The etch step (*CH2)2(*O)SiF + HF(g) → (*CH2)2SiF2 + *OH (HF breaking the Si-O back bond; CH2 in place of two of the site's O neighbours) on α-cristobalite SiO2(101) with 4.9 single silanols per nm² (1.63 nm² cell) was studied in HSE06-D3(BJ)//r2SCAN+rVV10 (remark: not checked against measurements), where its initial-state adsorption energy Ead (negative for binding) equals -0.63 eV and its reaction energy ΔEr (product relative to isolated reactants) equals -0.04 eV.

Within HSE06-D3(BJ)//r2SCAN+rVV10, the etch step (*Si)2(*SiF)Si• + ClF3(g) → (*Si)2(*SiF)SiF + ClF2(g) (the dangling bond taking F from ClF3) on Si(100)-(2×1) surface with every surface dimer terminated by one F per atom (1.18 nm^2 surface supercell) (remark: not checked against measurements) is found to have a binding energy of the reactant on the surface before reaction (negative if bound) of -0.37 eV.

The reaction N-Hf(NH2)(NMe2)2* + NH3 → N-Hf(NH2)2(NMe2)* + HNMe2 (co-reactant's ligand exchange; following N-H* + Hf(NMe2)4 → N-Hf(NMe2)3* + HNMe2 and then N-Hf(NMe2)3* + NH3 → N-Hf(NH2)(NMe2)2* + HNMe2; the grafted Hf is bonded to one NH and one NH2 of the surface) on β-Si3N4(0001) with 6.0 NH2 and 6.0 NH per nm² (1.50 nm² cell) was studied in ωB97M-V//r2SCAN+rVV10 (remark: not checked against measurements), where its pre-reaction adsorption energy, negative when bound equals -0.56 eV, its reaction energy after desorption of the gaseous product, relative to the separated reactants equals 0.36 eV, its energy of the separated products relative to the separated reactants, at the best site found equals 0.13 eV, its ΔE_rxn from the separated reactants to the adsorbed products, prior to desorption equals -0.17 eV and its desorption energy E_des (gaseous product) equals 0.53 eV.

The reaction C2H2(g) → C2H2* (addition to dangling bonds; one C atom bonds to each site) at the two atoms of one dimer (bare Ge and bare Ge) on Si(001)-(2×1) with all other surface sites capped by H (periodic surface cell, 2.36 nm²) was studied in rev-vdW-DF2//r2SCAN+rVV10 (remark: not checked against measurements), where its pre-reaction adsorption energy, negative when bound equals -0.45 eV and its ΔE_rxn from the separated reactants to the product equals -1.86 eV.